DFT results

Formula, Case, Theory, Remark, Result
pre-reaction complex of the gas-phase oxidative addition W(CO)₅ + Si₂H₆ → W(SiH₃)₂(CO)₅, total electron spin 0, ωB97X-D3(BJ), -, entropy relative to the separated reactants at 298 K and 1 bar -152.1 J/(mol K); r(W–H) for the extra bond linking the two reactants 1.84 Å; MBO of the extra W–H bond between the two reactants 0.37; Hirshfeld charge of the first reactant fragment 0.00 e
TaC (amorphous), nspin = 1, PBEsol on rescaled r²SCAN cells, not checked against measurements; a learned potential made the glass, mass density 13.37 g/cm³
"CH₃NH* -> CH₂NH* + H* on RhSi(011) with the MnP structure, Si-terminated, in the b < a < c setting", -, optB88-vdW//rev-vdW-DF2, not checked against measurements, ΔE_rxn (species adsorbed separately) 0.67 eV
the reaction CoCl* + H* → Co* + HCl* on Co/Si-terminated CoSi(100), -, r²SCAN+rVV10//rev-vdW-DF2, this method puts whole depositions too far uphill; the energy of spin polarization is rev-vdW-DF2's; the slab's lower magnetic state isn't used, ΔE_rxn (species adsorbed separately) 1.90 eV